Calculated properties

PET-MAD-S 1.6 (machine-learned potential) predicts that the tantalum niobium carbide Ta3NbC4 in C2/m, #12 has a bulk modulus of 248 GPa.